First-principles data

With HSE06, we obtain for Mg₂NbO₃ (space group C2/m) an average volume per atom of 9.6 Å3/atom.
With r2SCAN+rVV10, we obtain for MgZn3Te2SSe (space group Amm2) an average volume per atom of 25.3 Å3/atom.
With HSE06, we obtain for Ga₂B₅N₆P (space group R3m) an average volume per atom of 8.2 Å3/atom.
Calculations on ordered K₀.₅Rb₀.₅HF₂ (space group I422) (at 8 GPa) with HSE06 yield an average volume per atom of 12.4 Å3/atom.
Calculations on Cs₄AuCuAs₂ (space group C2/m) (+1.5% axial strain in the [100] direction) with PET-MAD-S 1.6 (machine-learned potential) yield an average volume per atom of 36.1 Å3/atom.
With r2SCAN, we obtain for SiTe₂ (space group I4̄2d) an average volume per atom of 34.6 Å3/atom.
Calculations on TiMnRhPb (space group F4̄3m) with MACE-MPA-0 (machine-learned potential) yield an average volume per atom of 16.5 Å3/atom.
With LDA, we obtain for CsLaIn₂I₆ (space group R3) ((0001) in-plane biaxial strain of -0.8%) an average volume per atom of 45.3 Å3/atom.
With HSE06, we obtain for La₂NiZn (space group Amm2) an average volume per atom of 26.2 Å3/atom.
With r2SCAN-L, we obtain for ZrAlC₂ (space group P4/mmm) an average volume per atom of 11.7 Å3/atom.
With r2SCAN, we obtain for Ag₂SiS₃ (space group Imm2) an average volume per atom of 21.1 Å3/atom.
Calculations on ordered InP₀.₂As₀.₆Sb₀.₂ (space group Imm2) with r2SCAN+D3(BJ)-ATM yield an average volume per atom of 28.8 Å3/atom.
Calculations on Cu2TaNbO6 (space group C2/m) with r2SCAN+D3(BJ) yield an average volume per atom of 13.4 Å3/atom.
With PET-MAD-S 1.6 (machine-learned potential), we obtain for NaRhTe₂ (space group P3̄m1) an average volume per atom of 24.8 Å3/atom.
With TPSS, we obtain for Hf3AuAl3Si2 (space group P-62m) an average volume per atom of 16.9 Å3/atom.
With HISS, we obtain for Ca4Au2SbP (space group P2/m) an average volume per atom of 24.7 Å3/atom.